DFT (PBEsol) run on Al (aluminium) [Fm-3m], kink in a close-packed, triangular-microfaceted step of type B bounding the (111) terrace, using the kinked (13 15 7) surface without reconstruction, kink separation 9.9 Å, terraces of width 8.2 Å finished: drop in kink creation energy on geometry optimisation = 40 meV, excess broken bonds per kink over a straight step (bond length ≤ 3.41 Å) = 1